Simulation summary

A (10-10) slab of Zr3CoNi2Al3 (space group P-62m) (17.6 Å thick film) was studied in r2SCAN+rVV10, where its work function equals 3.82 eV.